{"compound": "tetragonal EuMnSbF", "space_group": "P4/nmm", "method": "r²SCAN", "shear modulus G [GPa]": 30, "tensile modulus [GPa]": 76}
{"compound": "CuSbS", "space_group": "Pmn21", "method": "r²SCAN", "shear modulus G [GPa]": 23, "tensile modulus [GPa]": 64}
{"compound": "rhombohedral Ni4AlSi3", "space_group": "R3", "method": "r²SCAN", "shear modulus G [GPa]": 77, "tensile modulus [GPa]": 204}
{"compound": "LiSr4B3N6", "space_group": "Im-3m", "method": "r²SCAN+rVV10", "shear modulus G [GPa]": 44, "tensile modulus [GPa]": 112}